DFT results

- PbHg2ZnTe4 (Pmm2): MACE-MPA-0 (machine-learned potential) formation energy -0.25 eV/atom
- Mg4TaPN6 (Cm): r2SCAN (remark: doubtful) electron effective mass 0.94 m_e
- GaAlPAs (R3m), -2% uniaxial strain along [0001]: PBEsol (remark: without LO-TO splitting) highest zone-center phonon 438 cm-1
- BaZrSb2O8 (P-3m1): HLE16 (remark: doubtful) hole mass (harmonic mean over directions) 3.666 m_e
- Zr2TaCN (C2): HSE06 density of states within about 0.2 eV of the Fermi level 0.249 states/eV per atom
- NbRhGe (F-43m): HSE06 calculated smallest direct gap 1.735 eV, hole mass (harmonic mean over directions) 0.453 m_e
- Cs4BiAsSb4 (Fmm2): PET-MAD-S 1.6 (machine-learned potential) bulk modulus 9 GPa
- RbK2Cu3As2 (R-3m): LDA calculated band gap 1.00 eV
- Ag3BiS4 (C2/m), on the lattice of Ag3BiSe4: r2SCAN density of states within about 0.2 eV of the Fermi level 0.368 states/eV per atom
- Au2PdZn (P4/mmm): HSE06 (remark: doubtful) mean Fermi velocity 10.57 10⁵ m/s
- La2NiAg (P4/mmm): PBEsol volume 23.5 Å³/atom
- ruthenium monosilicide (RuSi) (Immm): rev-vdW-DF2 formation energy -0.54 eV/atom [experimental value: RuSi (phase not stated): formation enthalpy -84.098 kJ/mol, or -0.43581 eV/atom]
- Li3Ga (Fm-3m): r2SCAN electrons' mean free path at 300 K 6.771 nm
- TaNb3Ni2 (Amm2): BEEF-vdW density of states within about 0.2 eV of the Fermi level 0.855 states/eV per atom
- Pd2CdCu3 (P4/mmm): PET-OMat-S (machine-learned potential) formation energy -0.09 eV/atom
- CdZnGe2Bi4 (I-4), -1.5% biaxial strain in the (001) plane: MACE-MPA-0 (machine-learned potential) (remark: without LO-TO splitting) highest zone-center phonon 169 cm-1